## Cu$_{2}$ZnPbSe$_{4}$ in I$\bar{4}$, No. 82, under 4 GPa pressure
HISS results
volume: 22.4 Å³/atom

## ordered RbCl$_{0.25}$Br$_{0.75}$ in Pm$\bar{3}$m, No. 221
PET-MAD-S 1.6+D3(BJ) (machine-learned potential) results
volume: 39.3 Å³/atom

## Cs2AgGaF6 (cesium silver gallium fluoride) in Fm-3m
hybrid DFT (HSE06) results
computed band gap: 4.88 eV

## Sc4TiO8 in C2/m
rigid-ion Morse (force field) results
remark: doubtful: it relaxed to a cell whose proportions differ from the given one's by over 8%
volume: 13.3 Å³/atom

## scheelite-type SrMoO4 in I41/a, +1.5% biaxial strain in the (100) plane
vdW-DF2 results
computed band gap: 3.76 eV

## ordered TiSi$_{0.5}$Sn$_{0.5}$ in I$\bar{4}$m2, No. 119
DFT (PBEsol) results
energy of formation: -0.44 eV/atom

## damiaoite (PtIn$_{2}$)
HSE03+SOC results
computed band gap: 0.00 eV

## ScAuGe in F$\bar{4}$3m, No. 216, same cell size and shape as ScAuSn
AM05 results
remark: doubtful: the gap is so narrow that the bands may be crossed or inverted
computed band gap: 0.12 eV

## Cs$_{2}$NaSbSe$_{4}$ in I$\bar{4}$2m, No. 121
MACE-MPA-0+D3(BJ) (machine-learned potential) results
elastic constant C44: 3.79 GPa
Poisson's ratio (Hill average): 0.324
longitudinal speed of sound in a polycrystal: 2.489 km/s
transverse speed of sound in a polycrystal: 1.270 km/s
elastic Debye temperature: 130.5 K

## Pd$_{3}$Si$_{2}$ in R$\bar{3}$m, No. 166
DFT (r2SCAN) results
density of states within about 0.2 eV of the Fermi level: 0.426 states/eV per atom

## trigonal K2AgIrCl6 (potassium silver iridium chloride) in P-3m1, -0.5% uniaxial strain along [1-100]
Hartree-Fock results
lowest optical phonon at the zone centre (negative if imaginary): -47.65 cm⁻¹

## V2CuC in R-3m, on the lattice of V2RhC
hybrid DFT (HSE06) results
computed band gap: 0.00 eV

## BaLaNi$_{2}$As$_{2}$ in P$\bar{3}$m1, No. 164
DFT (PBEsol) results
remark: doubtful
Drude plasma energy (along c): 0.787 eV

## Ba3Au2Cu2As4 in P-3m1
MACE-MPA-0 (machine-learned potential) results
remark: without LO-TO splitting
top optical phonon: 192 cm-1

## CuInPd in P2$_{1}$/m, No. 11
hybrid DFT (HSE06) results
computed band gap: 0.00 eV

## NbSe2 in P63/mmc
DFT (r2SCAN) results
density: 5.426 g/cm³
mean distance to the nearest neighbour: 2.606 Å
lattice constant a: 3.510 Å
lattice constant c: 14.39 Å
mean distance from the Nb site to its 6 nearest neighbours: 2.606 Å
lab value: density = 6.3 g/cm³ (2H), a = 3.44 Å (2H (C27))